Simulation summary

CH3CH(CH3)CH3 adsorbed on the N/Ti-terminated TiN(100) surface was studied in optB88-vdW//rev-vdW-DF2 (remark: the same calculation in rev-vdW-DF2 missed its lab check on binding energies), where its adsorption free energy in the harmonic approximation at 200 °C and 10 Pa equals 0.57 eV, its adsorption free energy in the harmonic approximation at 300 °C and 10 Pa equals 0.78 eV and its adsorption free energy in the harmonic approximation at 400 °C and 10 Pa equals 1.00 eV. Within optB88-vdW//rev-vdW-DF2, CH3OH adsorbed on Al-terminated RuAl(100) (remark: the same calculation in rev-vdW-DF2 missed its lab check on binding energies) is found to have an adsorption free energy in the harmonic approximation at 200 °C and 10 Pa of 0.40 eV, an adsorption free energy in the harmonic approximation at 300 °C and 10 Pa of 0.63 eV and an adsorption free energy in the harmonic approximation at 400 °C and 10 Pa of 0.87 eV. N2 adsorbed on Co/Si-terminated CoSi2(110) was studied in RPBE//rev-vdW-DF2 (remark: the same calculation in rev-vdW-DF2 missed its lab check on binding energies), where its adsorption free energy in the harmonic approximation at 200 °C and 10 Pa equals 0.81 eV, its adsorption free energy in the harmonic approximation at 300 °C and 10 Pa equals 1.03 eV and its adsorption free energy in the harmonic approximation at 400 °C and 10 Pa equals 1.25 eV. Zn adatom on Ni(111) was studied in rev-vdW-DF2 (remark: this method missed its lab check on binding energies), where its adsorption free energy in the harmonic approximation at 200 °C and 10 Pa equals -0.56 eV, its adsorption free energy in the harmonic approximation at 300 °C and 10 Pa equals -0.36 eV and its adsorption free energy in the harmonic approximation at 400 °C and 10 Pa equals -0.16 eV. Within r2SCAN+rVV10//rev-vdW-DF2, Hacac* on Mo(321) (Hacac: acetylacetone (enol)) (remark: the same calculation in rev-vdW-DF2 missed its lab check on binding energies) is found to have an adsorption free energy in the harmonic approximation at 200 °C and 10 Pa of -1.88 eV, an adsorption free energy in the harmonic approximation at 300 °C and 10 Pa of -1.59 eV and an adsorption free energy in the harmonic approximation at 400 °C and 10 Pa of -1.30 eV. Within optB88-vdW//rev-vdW-DF2, C6H6 on Ru/Si-terminated RuSi(110) (CsCl prototype) (remark: the same calculation in rev-vdW-DF2 missed its lab check on binding energies) is found to have an adsorption free energy in the harmonic approximation at 200 °C and 10 Pa of 0.61 eV, an adsorption free energy in the harmonic approximation at 300 °C and 10 Pa of 0.86 eV and an adsorption free energy in the harmonic approximation at 400 °C and 10 Pa of 1.11 eV. Ru(acac)2(CO)2 adsorbed on Ru(0001) (acac: acetylacetonate) was studied in rev-vdW-DF2 (remark: this method missed its lab check on binding energies), where its adsorption free energy in the harmonic approximation at 200 °C and 10 Pa equals -1.28 eV, its adsorption free energy in the harmonic approximation at 300 °C and 10 Pa equals -0.92 eV and its adsorption free energy in the harmonic approximation at 400 °C and 10 Pa equals -0.57 eV. Within rev-vdW-DF2, Hacac* on Cu(111) (Hacac: acetylacetone (enol)) (remark: this method missed its lab check on binding energies) is found to have an adsorption free energy in the harmonic approximation at 200 °C and 10 Pa of 0.65 eV, an adsorption free energy in the harmonic approximation at 300 °C and 10 Pa of 0.89 eV and an adsorption free energy in the harmonic approximation at 400 °C and 10 Pa of 1.13 eV. C2H6 adsorbed on Al-terminated Al3Ti(110) was studied in r2SCAN+rVV10//rev-vdW-DF2 (remark: the same calculation in rev-vdW-DF2 missed its lab check on binding energies), where its adsorption free energy in the harmonic approximation at 200 °C and 10 Pa equals 0.73 eV, its adsorption free energy in the harmonic approximation at 300 °C and 10 Pa equals 0.91 eV and its adsorption free energy in the harmonic approximation at 400 °C and 10 Pa equals 1.09 eV. Within rev-vdW-DF2, AlCl(ads) on Co(0001) (remark: this method missed its lab check on binding energies) is found to have an adsorption free energy in the harmonic approximation at 200 °C and 10 Pa of -1.52 eV, an adsorption free energy in the harmonic approximation at 300 °C and 10 Pa of -1.29 eV and an adsorption free energy in the harmonic approximation at 400 °C and 10 Pa of -1.07 eV. AlH2Cl adsorbed on the Al/Rh-terminated RhAl(110) surface was studied in optB88-vdW//rev-vdW-DF2 (remark: the same calculation in rev-vdW-DF2 missed its lab check on binding energies), where its adsorption free energy in the harmonic approximation at 200 °C and 10 Pa equals -1.76 eV, its adsorption free energy in the harmonic approximation at 300 °C and 10 Pa equals -1.53 eV and its adsorption free energy in the harmonic approximation at 400 °C and 10 Pa equals -1.30 eV. Within r2SCAN+rVV10//rev-vdW-DF2, CH3(ads) on W(110) (remark: the same calculation in rev-vdW-DF2 missed its lab check on binding energies) is found to have an adsorption free energy in the harmonic approximation at 200 °C and 10 Pa of -1.52 eV, an adsorption free energy in the harmonic approximation at 300 °C and 10 Pa of -1.27 eV and an adsorption free energy in the harmonic approximation at 400 °C and 10 Pa of -1.03 eV.